Formula  Symmetry  Case  Theory  Remark  Surface energy [J/m2]
NiGeO3  R-3  (11-20) surface, 9.9 Å film  r²SCAN+rVV10  doubtful: it includes the strain energy of another functional's geometry  1.91
hafnium platinum selenide Hf6PtSe2  P-62m  (10-10) surface, 12.8 Å film  DFT-HSE06  doubtful: it includes the strain energy of another functional's geometry  1.21
Rh-Ni-Al compound Rh2NiAl3  P4/mmm  (110) surface, 6.3 Å film  DFT-r2SCAN  -  1.86
RbKCdO2  I4mm  (110) surface, 11.3 Å film  SevenNet-l3i5 (machine-learned potential)  -  0.13
Y-Sc-Ni compound YSc3Ni4  R-3m  (10-10) surface, 3.8 Å film  DFT-r2SCAN  -  1.47
FrCdI3  C2/m  (110) surface, 17.4 Å film  DFT-PBEsol  -  0.07
Zr-Fe-Cu compound Zr3Fe2Cu  P4/mmm  (101) surface, 8.9 Å film  WC  doubtful: it includes the strain energy of another functional's geometry  2.25
Ir-Rh-Al compound IrRhAl2  Fm-3m  (110) surface, 4.2 Å film  DFT-PBEsol  -  2.33